First-principles data

Crystal  Space group  Method  Remark  Excess enthalpy over a mechanical mixture of Imm2 Si$_{5}$C$_{3}$Ge$_{2}$ and Imm2 Si$_{5}$C$_{3}$Sn$_{2}$ [meV per atom]
Si$_{5}$C$_{3}$SnGe  Cm, No. 8  SevenNet-l3i5 (machine-learned potential)  doubtful: the cell and its end members may not have kept one structure  12.78